Simulation summary

| Crystal | System | Functional | Remark | Result |
|---|---|---|---|---|
| dehydrated surface of amorphous SiO2 bearing strained, exposed Si centers and 1.4 free OH groups per square nanometer | reaction BCl3 → BCl2* + Cl* (opening one of the surface's Si-O bonds), A = 1.45 nm² per cell | r2SCAN+rVV10 | one patch of a glass that a learned potential made; the slab has a lower form | B-O distance of the bond formed in the reaction, in the product geometry 1.35 Å; Cl-Si distance of the bond formed in the reaction, in the product geometry 2.05 Å |
| amorphous Al2O3 with 7.2 OH/nm² | reaction O-H* + HBpin → O-B(pin)* + H2 (HBpin = pinacolborane), A = 1.11 nm² per cell | r2SCAN+rVV10 | one patch of a glass that a learned potential made; other bonds change too; the slab has a lower form | B-O distance of the bond formed in the reaction, in the product geometry 1.36 Å |